Compound	System	Functional	Remark	Result
bare monoclinic HfO$_2$($\bar{1}$11) slab	one impact of a neutral 5 eV H atom, incident along the normal, aimed at a point 0.1 Å from the highest Hf atom, on a line that passes 1.69 Å from O at the top and 0.10 Å from Hf 0.9 Å below the top, slab at 0 K, at the moment of the greatest force on the projectile	DFT (r2SCAN)	not checked against measurements; one trajectory, not a mean	potential energy referenced to the undisturbed surface and a distant projectile 4.91 eV
isolated slab with 8 metal-atom layers built from bulk ferroelectric Pca21 ZrO$_2$ in the (011) orientation	polar axis ∥ c, double-sided HF adsorption at 3 per 38 Å² per face	r2SCAN+rVV10	not checked against measurements	vertical distance from cation layer 7 to cation layer 8, counted from the surface with positive bound charge 1.752 Å
interfacial F at coincident Mo(110)/3C-SiC(111) (Si-terminated)	most stable solute position, Γ = 1/0.84 atoms/nm², 6:5 interface supercell, twisted by 19.5°, SiC lattice strained 2.3% and 0.2%	DFT (r2SCAN)	an idealized interface, with no sites tried inside the SiC	distance between the fluorine solute and its closest silicon neighbor 1.68 Å; net atomic charge of the F solute (Bader) -0.94 e; fluorine solute atomic volume from Voronoi analysis 14.4 Å^3
regular Si-Si bond near the SiO$_2$/Si$_{0.75}$Ge$_{0.25}$(001) interface with Si$_{0.75}$Ge$_{0.25}$ strained to Si	1.6 Å into the Si0.75Ge0.25 from interface 1, total charge 0, reaction: Si-Si + HCl → Si-Cl + H-Si	RPBE	one path at one site in one model; more than one step, with one saddle converged; not checked against measurements	saddle-point energy relative to the neutral site and HCl at infinite separation 2.67 eV
aqueous oxidation of the Ge-Ge bond of GeH3-GeH3 (a cluster model of germanium) by HO2⁻	one-step oxidation, [etchant] = 1 M, 3 extra explicit H2O	PBE0-D3(BJ)/SMD//B3LYP-D4	this method missed its lab check; ωB97M-V's barriers for Ge and SiGe are far above those from measured etch rates	Gibbs free energy barrier at 25 °C (largest rise from the reactants or any preceding minimum) 110.8 kJ/mol; log10 of the per-bond transition state theory rate in s⁻¹ at 25 °C in 1 M etchant -6.6
4H-SiC	Fe$_{\mathrm{i}}$, 4H, neutral charge state, 2 unpaired electrons	DFT (r2SCAN)	rough, as an atom is too loosely held to be harmonic	k$_{stretch}$(Fe–C) for the nearest C 11.5 eV/Å²; bond-stretching force constant between iron and its 2nd closest carbon atom 8.8 eV/Å²; Fe–C stretching force constant for the 3rd to 4th nearest C atoms 11.4 eV/Å²; Fe–Si stretching force constant for the 2 nearest Si neighbors 8.2 eV/Å²; spring constant for stretching between iron and the 3rd closest silicon atom 4.8 eV/Å²; bond-stretching force constant k between Fe and its 4th closest Si atom 7.1 eV/Å²
a-InGaZnO$_4$ model prepared by cooling at 270 K/ps	O atom (bonded to 1 In, 1 Ga and 2 Zn; 3.51 Å from the defect) at an O vacancy (charge 0; the missing O was bonded to 2 In and 2 Zn; nearest metals Zn at 1.7 Å, In at 1.9 Å, In at 2.1 Å, Zn at 2.6 Å and Zn at 3.2 Å)	DFT (r2SCAN)	not checked against measurements; a learned potential made the glass; with the core hole its sign may differ	O 1s binding energy shift in the initial-state approximation, relative to the O mean in the pristine film 0.04 eV; initial-state O 1s core-level shift (CLS) from the same atom's binding energy in the pristine structure 0.01 eV
the reaction Rh(MeCp)(chd)* → Rh(cyclo[C(CH2)CHCHCHCH])(chd)* + H* on Rh(211)	chd: 1,3-cyclohexadiene	r2SCAN+rVV10//rev-vdW-DF2	the same calculation in rev-vdW-DF2 missed its lab check; the slab's lower magnetic state isn't used	activation barrier relative to the adsorbed reactant 0.43 eV; TS energy vs. gas-phase reactant -3.27 eV